First-principles data

Nb2ZrTaW4Si4 (space group Amm2) by optB86b-vdW → DOS within ~0.4 eV of EF 0.708 states/eV per atom
Rb3NbSe2Te2 (space group Fmm2) by TM → computed band gap 1.54 eV
Mg₃Cu₄Al (space group I4/mmm, #139) by DFT (LDA) → DOS within ~0.2 eV of EF 0.221 states/eV per atom
Zn3CdBi (space group P21/m) by BEEF-vdW → cell volume per atom 21.5 Å^3/atom
Ba₂RuCdN (space group P4/mmm, #123) by DFT (LDA) (remark: doubtful: it includes the strain energy of another functional's geometry) → formation energy per atom -0.41 eV per atom
TiNb3B4 (space group Pmm2) by DFT-PBEsol → formation energy per atom -0.87 eV per atom
Nb₅W (space group P4/mmm, #123) by MACE-MPA-0 (machine-learned potential) → lowest zone-center optical phonon frequency (negative if imaginary) 53.46 1/cm
Sc₅P₄Sb (space group R-3m, #166) by SevenNet-l3i5 (machine-learned potential) → elastic tensor component C44 36.66 GPa, ν_VRH 0.340, longitudinal acoustic velocity (polycrystalline average) 5.817 km s⁻¹, transverse acoustic velocity vT in polycrystalline form 2.867 km s⁻¹, Debye temperature ΘD from the average sound velocity 353.5 K